Simulation summary

Compound  Symmetry  Case  Theory  Remark  Result
ZrAu2In  Pmmm  on the lattice of ZrIr2In  hybrid DFT (HSE06)  -  average DOS within approximately ±0.2 eV of the Fermi level 0.413 states/eV per atom; average v_F 6.860 10⁵ m/s
Sr2CuInO3Se  No. 129  -  DFT-PBEsol  -  direction-averaged hole mass m_h (harmonic mean) 0.515 mₑ
Na2PbCdCl6  R3  +0.5% uniaxial strain along [1-100]  DFT (r2SCAN)  -  cell length a 7.013 Å; length of lattice vector c 18.82 Å; density 3.605 g cm⁻³; mean nearest-neighbor separation 2.691 Å; shortest bond length from Na to its first coordination sphere 2.734 Å; first-shell Na bond distance (max.) 2.874 Å
SnPbSi2O8  No. 12  -  DFT-PBEsol  -  direction-averaged hole mass m_h (harmonic mean) 1.421 mₑ; Hill-averaged shear modulus G_H 107.1 GPa; polycrystalline Young's modulus (Hill) 276.8 GPa; polycrystalline Poisson's ratio ν (Hill average) 0.292; polycrystalline longitudinal elastic wave velocity v_l 7.317 km/s
HfZrTiTe3S3  No. 1  -  rVV10  -  heat of formation -1.16 eV per atom
Hg2AsI2  No. 2  using the Hg2SbI2 cell parameters  r²SCAN+D3(BJ)  -  frequency of the lowest Γ-point optical mode (negative values denote imaginary frequencies) 23.49 cm^-1
Sc3Zn2In  No. 123  -  vdW-DF2  doubtful: it includes the strain energy of another functional's geometry  heat of formation -0.34 eV per atom
GeSi2  No. 164  at a pressure of 0.5 GPa  GFN1-xTB (tight binding)  -  average volume per atom 22.6 A^3/atom
BaHgF4  No. 123  -  hybrid DFT (HSE06)  -  calculated band gap 4.14 eV
AgPS  No. 62  +1.2% biaxial strain parallel to (001)  DFT (r2SCAN)  -  first-shell P bond distance (max.) 2.413 Å; out-of-plane strain normal to (001) -1.229 %
tetragonal diplatinum silicide  -  [110]–[001] shear strain: +5.4%  DFT-PBEsol  without LO-TO splitting  highest phonon wavenumber at q = 0 (without LO–TO splitting) 369 cm^-1
Cu2SbTe  P-6m2  -  MACE-MPA-0 (machine-learned potential)  -  frequency of the lowest Γ-point optical mode (negative values denote imaginary frequencies) 54.08 cm^-1